Calculated properties

At the HSE06 hybrid DFT level, near-interfacial V_O defect containing 2 added F atoms, a-Al$_2$O$_3$ on a-InGaZnO$_4$ (a-InGaZnO$_4$ side of interface 1, d = 2.4 Å) (remark: one site in one model; a nearby site is lower; a lower state of another sort isn't counted; a lower structure may be missing; not checked against measurements) shows an E$_{bind}$ (>0 if bound) with respect to 2 separate F_i at 6.3 Å inside a-InGaZnO$_4$, E$_F$ at the a-InGaZnO$_4$ valence-band maximum of -2.63 eV and a binding energy relative to 2 separated F interstitials 6.3 Å deep in amorphous InGaZnO$_4$ (positive for binding), with the Fermi level at the a-InGaZnO$_4$ midgap of 2.62 eV.